First-principles data

Compound	Space group	Theory	Net moment [μB/atom]
Fe$_{4}$HfN$_{5}$	P3m1, trigonal	r²SCAN	0.00